Q: What does r2SCAN + Boltzmann transport with electron-phonon scattering give for C11b Hf2Cu (remark: this method missed its lab check)?
A: The a-axis phonon-limited resistivity at 295 K is 27.1 μΩ cm, the electrical resistivity due to phonon scattering at 295 K, current along c is 38.1 μΩ cm, the resistivity due to phonon scattering at T = 295 K (1/σ_avg, with σ averaged over directions) is 30.0 μΩ cm and the electron mean free path λ at 295 K, from the ρλ product and the phonon-limited resistivity is 6.20 nm.

Q: What does PBEsol + Boltzmann transport with electron-phonon scattering give for tungsten (W)?
A: The intrinsic (phonon-limited) resistivity ρ at 295 K is 5.04 μΩ cm and the electron mean free path λ at 295 K, from the ρλ product and the phonon-limited resistivity is 15.6 nm.